Simulation summary

| Crystal | Symmetry | System | Method | Remark | Result |
|---|---|---|---|---|---|
| hydroxylated α-Al2O3(0001), with 15.3 bridging OH per nm² | - | C atom (in C4H10AlO4; bonded to 2 O and 2 C) of the adsorbed product of the step O-AlMe(OiPr)* + O3 → O-AlMe(OCMe2-OOOH)* (earlier: AlMe2(OiPr) monomer binds at O-H and loses Me as CH4), coverage 0.73 per nm² | r²SCAN+rVV10 | the product may have lower forms | shortest C–O bond 1.38 Å; longest C–O bond length 1.47 Å; min. C-C bond distance 1.52 Å; C-C bond length (max) 1.53 Å; z coordinate relative to the highest non-hydrogen atom of the slab without adsorbate 3.4 Å |
| bixbyite In2O3 | Ia-3 | N on O's site next to a vacancy of In, on the In site with 6 O neighbours at a mean 2.19 Å, net spin 1 μB at charge +1 and 2 μB at charge 0, in a metastable form at charge +1 | DD-r²SCAN | one charge is never the lowest (negative U); from an extrapolated curve; such values missed their lab check | reorganization energy in charge state 0, from the optimized geometry of charge state +1 1.70 eV; Huang–Rhys factor for lattice relaxation after the charge-state change +1 → 0, evaluated in charge state 0 57 |
| aqueous Si-O bond cleavage of SiF3-OAl(OH)3⁻ (Al silicate cluster model) by HF | - | 1 M etchant, 3 more waters treated explicitly, associative channel | r²SCAN-D4/SMD//B3LYP-D4 | this method missed its lab check; in ωB97M-V/SMD it lies below a neighboring minimum, so is no barrier from that side; includes the metal's uptake of water; the metal may hold too few waters; forms with a further bridge, which can be much lower, were left out | ΔG(TS4) vs. separated reactants (H transfer, 25 °C) -17.5 kJ mol⁻¹ |
| AFE Pbca Hf0.5Zr0.5O2 containing substitutional N (3.12% of anion sites) and compensating O vacancies (1.56% of O sites) | - | epitaxial constraint: polar phase (001), biaxial strain 0%, orientation of lowest energy for this phase, 1 SQS, Hf16Zr16O61N2 | HSE06 on r²SCAN+rVV10 geometries | not checked against measurements | energy difference from the polar Pca2_1 film, E − E_film(Pca2_1) -6.9 meV per formula unit |
| gas-phase dissociation MnCp(CO)2(PF3) → MnCp(CO)(PF3) + CO | - | - | ωB97M-V//ωB97X-D3(BJ) | not checked against measurements; the double hybrid and the other functionals disagree; a ground state's spin is unsure | D_0 1.90 eV |
| amorphous Ga-Zn mixed oxide with a molar Ga-to-Zn ratio of 2:1 | - | O atom (bonded to 2 Ga and 2 Zn; 3.35 Å from the defect) at interstitial H (charge +1; as a hydroxyl; nearest metals Ga at 2.3 Å, Ga at 2.5 Å, Ga at 2.5 Å, Ga at 2.7 Å and Zn at 2.8 Å) | LAK on r²SCAN geometries | such values missed their lab check; a learned potential made the glass; includes a lasting rearrangement of the glass | ¹⁷O quadrupole coupling constant (C_Q) -2.94 MHz |
| ordered Mg0.25Zn0.75Se | P-43m | interstitial H atom (H_i), ordered alloy | DFT-HSE06 | a lower state may be missing | most positive stable charge state 1 e; lowest stable defect charge state -1 e |
| initially bare Mo(100), then modified (added S: 7.6 per nm²) | - | recoil ejection of MoS from the surface, kick along the outward normal to the group MoS as a whole with ligands that it shared with its neighbours, which has 9 Mo-Mo, 3 Mo-S and 4 S-Mo bonds to the surface and whose Mo lies 1.25 Å below the highest atom, 0.79 nm² cell at 0 K, one trajectory after a recoil of 10.25 eV | r²SCAN molecular dynamics | - | spin magnetic moment within the atom-centered spheres of the MoS at 14.51 fs into the trajectory 0.00 μB; spin magnetic moment within the atom-centered spheres of the MoS at 29.52 fs into the trajectory 1.70 μB; spin magnetic moment within the atom-centered spheres of the MoS at 45.95 fs into the trajectory 2.19 μB; spin magnetic moment within the atom-centered spheres of the MoS at 64.47 fs into the trajectory 2.33 μB; spin magnetic moment within the atom-centered spheres of the MoS at 86.5 fs into the trajectory 2.81 μB; spin magnetic moment within the atom-centered spheres of the MoS at 111.7 fs into the trajectory 2.92 μB |
| unsupported 8-cation-layer ZrO2 (-101) slab cleaved from the monoclinic P21/c phase | - | 3 NH3 adsorbed on each surface per 35 Å² cell | r²SCAN+rVV10 | not checked against measurements; sensitive to the arrangement of H | unsigned vacuum potential jump ΔV_vac between opposite faces 0.00 eV; ionisation potential shift relative to the clean slab (measured from the bulk valence band maximum, averaged over the two faces) -2.32 eV |
| neutral aqueous hydrolysis of Ga(OH)2(H2O)–AsH2 (a cluster mimicking GaAs) at the Ga–As bond | - | extra explicit H2O: 3, medium: pure water, reaction: hydrolysis | ωB97M-V/SMD//B3LYP-D4 | this method missed its lab check; includes the metal's uptake of water; the metal may hold too few waters | relative Gibbs energy of the pre-reactive complex (25 °C, separated reactants as zero) -0.2 kJ mol⁻¹; Gibbs free energy of the product complex relative to the separated reactants at 25 °C 6.7 kJ mol⁻¹ |
| surface-bound AlF2I on aluminum-terminated NiAl(100) | - | - | detailed balance with unit sticking on rev-vdW-DF2 | this method missed its lab check on binding energies | lg(k_des/s⁻¹) at T = 200 °C -13.1; lg(k_des/s⁻¹) at T = 300 °C -7.8; lg(k_des/s⁻¹) at T = 400 °C -4.2 |
| tantalum nitride | P-6m2 | vacancy-mediated migration of Pd, substitutional on the N site, paired with V_N | RPBE on r²SCAN geometries | not checked against measurements; the host rearranges differently round the pair and the lone vacancy | vacancy–solute binding energy, positive for attraction 0.92 eV |
| amorphous In-Ga oxide (In:Ga = 2:1) | - | In atom (bonded to 5 O; 3.57 Å from the defect) at an O vacancy holding two H (charge +2; as one H on metal and a hydroxyl; the missing O was bonded to 2 In and 1 Ga; nearest metals Ga at 1.9 Å, In at 2.2 Å, In at 2.2 Å, In at 3.4 Å and In at 3.7 Å) | HSE06 on r²SCAN geometries | such values missed their lab check, which had only other elements; a learned potential made the glass | indium-115 quadrupolar coupling C_Q -186 MHz |
| reaction Si2H6* → SiH3SiH2* + H* on Si-terminated tetragonal MoSi2(112) precovered with 3.6 (Cp) per nm² | - | cell cross-section 1.65 nm^2 | rev-vdW-DF2 | the layer rearranges into a higher form than its reference, and a lower one may exist; the search may have missed a lower arrangement of the layer | transition-state Si–H bond length for the bond being broken 1.72 Å; imaginary frequency of the transition state (magnitude, rigid slab) 125 cm^-1; q_ads(TS), net Bader charge -0.28 e; ZPE(TS) − ZPE(reactant state) -0.09 eV |
| atomic H adsorbed on Si-terminated MnP-type RhSi(011) (axes b < a < c) precovered with 10.1 Si per nm² | - | cell cross-section 1.58 nm^2 | r²SCAN+rVV10//rev-vdW-DF2 | the same calculation in rev-vdW-DF2 missed its lab check on clean surfaces; the surface itself rearranges; the search may have missed a lower arrangement of the layer | reaction energy of formation from gaseous H2 -0.60 eV; change in adsorption energy relative to the clean surface (positive = weaker binding) -0.22 eV |
| tetragonal rutile tin dioxide | - | Pd substitutional on Sn (Pd_Sn), charge +1, spin 1/2, about C2v symmetry, nucleus: Sn with 6 O at 2.06 to 2.07 Å, 3.71 Å from the atom with the most spin, mean of 2 alike | PBEsol on HSE06 geometries | - | integrated spin magnetization in the atom's Voronoi volume 0.000 electrons |